DFT results

| Crystal | Symmetry | Theory | r2SCAN band gap with spin-orbit coupling [eV] |
|---|---|---|---|
| tetragonal Rb2SeI2Br4 | I4/m | r²SCAN+SOC | 1.21 |
| trigonal ZnN2F2 | P-3m1 | r²SCAN+SOC | 5.53 |